Simulation summary

At the PBEsol level, the neutral point defect Fᵢ in Si₃C₂Ge (P4̄m2, no. 115) (48-atom supercell, referenced to the pure elements) (remark: doubtful: the cell, or its vacuum, may be too small for this result) shows a formation energy of -2.58 eV. At the WC level, the (101) surface of CaSc4Zn5 (P4/mmm) (9.9 Å film) shows a work function of 2.65 eV. According to r2SCAN, the point defect Zr_{Np} (site 2 of 2) in Np (P4/nmm, no. 129) (on 1 of 32 sublattice sites) has a lattice constant a of 4.581 Å, a lattice constant c of 3.485 Å, a mean distance from the doped site to its 4 nearest neighbours of 2.796 Å and a change in volume per atom of 0.744 %. According to HSE06, a (001) slab of bct Sn (I4/mmm, no. 139) (6.7 Å thick) has a calculated band gap of 0.00 eV. Experiment gives bulk Sn (α (gray tin)) a band gap of 0.0 eV. At the MACE-MPA-0 (machine-learned potential) level, the neutral point defect Va_{Ni} (next to 4 Ni and 8 Pt) in NiPt (C2/m, no. 12) (Ni-rich limit, 32-atom supercell) shows a formation energy of 1.18 eV. At the HISS level, a (101̄0) slab of NiPbF₆ (R3̄, no. 148) (6.0 Å thick) shows an ionization energy of 10.83 eV. According to HSE06, a (001) film of Ir2O2F3 (about 11 Å thick (on the ordered crystal's own axes), with Cl for the outermost F) (remark: doubtful) has an electron affinity of 6.32 eV. At the PBEsol+D3 level, a (100) slab of Ga₂AlAs₃ (C2, no. 5) (12.0 Å thick) shows an electron affinity of 4.02 eV. At the r2SCAN level, Ti₂Pd₂Sn (R3̄m, no. 166) shows a net magnetic moment of 0.42 μB/atom. At the MS-B86bl level, a neutral Se vacancy (site 2 of 9) in Pt5Se9Te (P3m1) (60-atom cell) shows a density of states within about 0.4 eV of the Fermi level of 0.265 states/eV per atom. At the r2SCAN level, ZrNbMn₄ (P3̄m1, no. 164) (remark: doubtful: the cells may be in different spin or electronic states, so their differences needn't come from the stated change) shows a volume of 15.6 Å³/atom. According to SevenNet-l3i5 (machine-learned potential), a (010) slab of OsBiSe (P2₁/c, no. 14) (12.8 Å thick) has a surface energy of 0.70 J/m2.